Computed values

crystal	space group	theory	mixing energy relative to Cd₂Sn₂PSb₃ and Cd₂Pb₂PSb₃ in the C2 structure [meV/atom]
Cd₂SnPbPSb₃	#1	HSE06	0.157